Formula; Symmetry; Functional; Average volume per atom [Å^3/atom]
NbTaN2; P-6m2; r²SCAN; 10.8